rVV10 predicts that As substituting for Se (site 3 of 3) in K2TeSe3 [P21/c] (1 in 12) (remark: doubtful: the moment doesn't fit the electron count, so bands are partly filled on this k-mesh) has a calculated highest occupied to lowest unoccupied eigenvalue gap of 0.000 eV.